When a free-standing HfO2 slab (parent phase: monoclinic P21/c, orientation: (001), cation layers: 6) (clean slab) is calculated with r2SCAN+rVV10 (remark: not checked against measurements; rough), the triplet energy relative to the singlet is 4.6 eV.
We ran PBE0-D3(BJ)//ωB97X-D3(BJ) on the gas-phase dissociative ionization e⁻ + IrMe2 → IrMe⁺ + CH3 + 2 e⁻ (remark: not checked against measurements) and found that its thermochemical threshold at 0 K is 10.90 eV.
We ran r2SCAN+rVV10 on the perovskite polymorph of SrTiO3 ((001) film clamped to the lattice of SrIrO3, space group Ima2) (remark: not checked against measurements) and found that its ⟨Sr–X⟩ bond length is 2.747 Å, its shortest Sr–ligand distance is 2.634 Å, its effective CN of Sr atoms is 11.5, its maximum displacement of strontium atoms from their ideal sites is 0.09 Å, its ⟨Ti–X⟩ bond length is 1.948 Å and its shortest Ti–ligand distance is 1.890 Å.
We ran ωB97M-V//r2SCAN+rVV10 with a CCSD(T) cluster correction on the reaction H* + H* → H2(g) (recombinative desorption; both atoms leave one Si atom) with both atoms from the first of two neighbouring top atoms that aren't dimerised (SiH-H and SiH-H) on biaxially strained H-covered Si(001)-(2×1), ε = +3.0% (2.51 nm² surface cell) (remark: not checked against measurements; includes a rearrangement after desorption) and found that its energy cost of desorbing the gaseous product from the surface is -0.12 eV.